DFT results

We ran r²SCAN on Zr8Os13Si3 (P-3m1) and found that its bulk modulus is 252 GPa.